Simulation summary

Compound	System	Method	Remark	Principal ⁶⁹Ga hyperfine value (smallest in size) [MHz]	Principal ⁶⁹Ga hyperfine value (middle in size) [MHz]	Principal ⁶⁹Ga hyperfine value (largest in size) [MHz]
gallium(III) nitride	Mn–Sn complex (Mn_Ga–Sn_Ga), charge +1, spin 2, about C1 symmetry, nucleus: Ga with 4 N at 1.94 to 1.95 Å, 3.18 Å from the atom with the most spin	HSE06 hybrid DFT	the isotropic part lacks core polarization	15.0	15.5	18.9